1. pristine Ru(0001), dicarbonyl(cyclopentadienyl)(ethyl)ruthenium adsorbed on a full inhibitor layer of acetic acid (bound by AcOH → C2H3O2* + ½ H2; 7.6 per nm²), cell footprint 1.57 nm²: optB88-vdW//r2SCAN+rVV10 (remark: not checked against measurements) molecular adsorption energy (negative if bound) -0.60 eV
2. amorphous InGaZnO4, O atom (neighbours Zn at 1.93 Å (which has 4 O), In at 2.06 Å (6 O), In at 2.12 Å (5 O)), defect-free, quenched sample 2, 1 eV broadening, energy scale calibrated to ZnO's measured peak: LAK with a full core hole on r2SCAN geometries (remark: not checked against measurements; a learned potential made the glass) O K-edge absorption cross section at the 1st of 4 peaks 0.84 Mb, O K-edge absorption cross section at the 2nd of 4 peaks 0.94 Mb, σ_peak (O K-edge XAS, peak 3 of 4) 0.39 Mb, oxygen K-edge X-ray absorption cross section at peak 4 of 4 0.36 Mb
3. reaction Ir(acac)(CO)2* + O* → Ir(CH3C(O)CC(CH3)O)(CO)2* + OH* on Ir(111) precovered with 7.4 O per nm², 1.61 nm² cell, acac: acetylacetonate: r2SCAN+rVV10//rev-vdW-DF2 (remark: the same calculation in rev-vdW-DF2 missed its lab check on clean surfaces' barriers) activation barrier from reactants adsorbed at infinite separation 1.59 eV
4. beta-N4Si3 (P63/m, no. 176), gold on the silicon site (Au_Si), off-centre Au configuration, q = -3, n_def = 1 × 10^20 cm^-3, phonon–electron scattering omitted: r2SCAN + T-matrix and Boltzmann transport (remark: this method missed its lab check on dopants that give free carriers; this method makes the pure crystal's conductivity far too high) avg. phonon-defect scattering rate (ΔM only, f = 2 THz) 8.1 ns⁻¹, avg. phonon-defect scattering rate (ΔM only, f = 3 THz) 120 ns⁻¹, avg. phonon-defect scattering rate (ΔM only, f = 4 THz) 450 ns⁻¹, avg. phonon-defect scattering rate (ΔM only, f = 6 THz) 140 ns⁻¹, avg. phonon-defect scattering rate (ΔM only, f = 8 THz) 83 ns⁻¹, avg. phonon-defect scattering rate (ΔM only, f = 12 THz) 71 ns⁻¹
5. dimerized Si(100)-(2×1) with each dimer atom's dangling bond saturated by one H, ordered monolayer of the alkene C12H7F17 (Si-H* + R-CH=CH2 → Si-CH2CH2R*, R = 1H,1H,2H,2H-perfluorodecyl): BEEF-vdW on rev-vdW-DF2 geometries (remark: not checked against measurements; a small difference, which magnifies errors) reaction energy per additional molecule as coverage goes from 2.26 to 3.38 nm⁻² (negative if favourable) -2.3 eV
6. t-HfO2 (001) slab in vacuum (P42/nmc, 8 cation layers), each surface loses 2 O per 25 Å² cell and gains 2 F per O lost, hkl referred to a 3.6 × 3.6 × 5.2 Å cell: one-shot HSE06 on r2SCAN+rVV10 orbitals and geometries (remark: not checked against measurements; the film left that phase as it relaxed, and what it became depends on the search) area-normalized excess energy ΔE/2A (average of both faces, relative to the crystal and free HF and H2O at 0 K) -1.204 J/m², E − E_ref (ref.: bulk monoclinic P21/c with isolated HF and H2O at 0 K) -83.3 meV per cation, reaction energy ΔEr of the pristine film with HF, releasing H2O, per O replaced by 2 F (negative if favourable) -2.015 eV
7. amorphous SiO2 with 4.1 OH per nm², (1,3-cyclohexadiene)(p-cymene)ruthenium adsorbed on a full inhibitor layer of (dimethylamino)trimethylsilane (bound by SiMe3(NMe2) + H* → SiC3H9* + C2H7N; 2.8 per nm²), less one molecule per cell,, 1.45 nm² cell, gas at 10 Pa: transition-state theory on r2SCAN+rVV10 (remark: not checked against measurements; one patch of a glass that a learned potential made; the slab has a lower form; with estimated vibrations) base-10 logarithm of the equilibrium fractional coverage of the intact adsorbate at 250 °C, without reactions -7.2
8. NV2 (P-31m, no. 162), cobalt on the vanadium site (Co_V): PBEsol on r2SCAN geometries atomic magnetic moment of cobalt 0.0 Bohr magnetons
9. threefold-coordinated Si atom (C_3≡Si•) near the interface of SiO2 on polar 4H-SiC faces, 0.8 Å into the 4H-SiC from interface 1, the Si face, (0001), of 4H-SiC against SiO2, total charge 0, reaction: Si• + HF → Si-F + H: HISS (remark: one path at one site in one model; the released atom ends up bonded, not free; not checked against measurements) EIS − E(DB⁰) − E(HF, gas) -0.29 eV, energy change from the isolated neutral dangling bond and gaseous HF to the final state -2.19 eV, reaction energy ΔEr with non-interacting reactants and non-interacting products -0.07 eV
10. gas-phase dissociation SnCl2(NCMe) → SnCl(NCMe) + Cl, NCMe: acetonitrile: ωB97M-V//ωB97X-D3(BJ) (remark: not checked against measurements) BDE(0 K) 4.09 eV
11. rhodium adatom on the Si termination of MnP-type RhSi(001), without reconstruction, thermodynamically most stable termination: PBEsol + transition-state theory with r2SCAN vibrations (remark: the same calculation in r2SCAN missed its lab check on pure metals' adatoms; its lowest form is Si vacancy plus Si adatom plus Rh adatom; a lower path may exist; may depend on the cell's size; this ideal face wouldn't be stable in equilibrium) log10 of the defect diffusion coefficient in cm²/s at 300 °C perpendicular to [010] -17.7, log10(δD_s / cm³ s⁻¹) at 100 °C across [010], stoichiometric crystal -39.8, log10(δD_s / cm³ s⁻¹) at 300 °C across [010], stoichiometric crystal -29.5, log10(δD_s / cm³ s⁻¹) at 400 °C across [010], stoichiometric crystal -26.7
12. 3C-CSi (F-43m, no. 216), zinc on the carbon site (Zn_C), charge state +4, Zn relaxed off-center, resembling an interstitial–vacancy pair: HSE06 (partly with r2SCAN force constants) + T-matrix (remark: not checked against measurements; the defect's scattering is probably a little low; a weak resonance can come from the cell's size; from a small supercell, whose images affect the defect strongly) resonant frequency of phonon–defect scattering 3.3 THz